DFT results

| Formula | Symmetry | Case | Method | Remark | ²⁹Si isotropic hf coupling (A$_{xx}$ + A$_{yy}$ + A$_{zz}$)/3 [MHz] | Axial component b of the ²⁹Si hyperfine tensor (A∥ = a + 2b) [MHz] |
|---|---|---|---|---|---|---|
| 4H-SiC | P6$_{3}$mc | Si-site As paired with Si-site Mg (As$_{\mathrm{Si}}$–Mg$_{\mathrm{Si}}$), 4H polytype, charge 0, spin 1/2, on the quasi-cubic site of Si and the quasi-cubic site of Si, about C1 symmetry, nucleus: Si with 4 C at 1.87 to 1.89 Å, 1.87 Å from the atom with the most spin | r2SCAN on HSE06 geometries | the isotropic part lacks core polarization | 25.9 | 0.40 |